Computed values

Compound & Space group & Functional & Remark & K/G & Longitudinal sound velocity [km s⁻¹] & Shear wave velocity [km s⁻¹] & Average speed of sound [km s⁻¹] & Characteristic Debye temperature Θ [K] & Minimum lattice thermal conductivity [W m-1 K-1] \\
\hline
Mg14ZnAl & Amm2 & DFT-r2SCAN & metallic, and in good metals electrons carry most of the heat & 1.86 & 5.90 & 3.30 & 3.67 & 394 & 0.90 \\
CaSb$_{2}$F$_{12}$ & P$\bar{1}$, triclinic & r2SCAN+rVV10 & - & 2.13 & 2.85 & 1.53 & 1.71 & 210 & 0.56 \\
Ba$_{5}$La$_{3}$S$_{8}$ & R$\bar{3}$m, rhombohedral & r2SCAN+rVV10 & metallic, and in good metals electrons carry most of the heat & 1.80 & 4.66 & 2.63 & 2.93 & 283 & 0.58 \\
SrBi$_{2}$ & P2$_{1}$/m, monoclinic & r2SCAN+rVV10 & metallic, and in good metals electrons carry most of the heat & 1.66 & 2.66 & 1.54 & 1.71 & 157 & 0.31 \\